{"formula": "Co5Si", "sg": "No. 189", "xc": "r2SCAN", "net magnetization [μB per atom]": 1.33}
{"formula": "NbMnNi2", "sg": "I4/mmm", "case": "spins parallel", "xc": "r2SCAN", "remark": "doubtful", "average volume per atom [A^3/atom]": 12.7}